Computed values

Crystal  Symmetry  Method  Remark  ΔHf [eV/atom]
Pb3HgTe4  P1  AM05  doubtful: it includes the strain energy of another functional's geometry  -0.3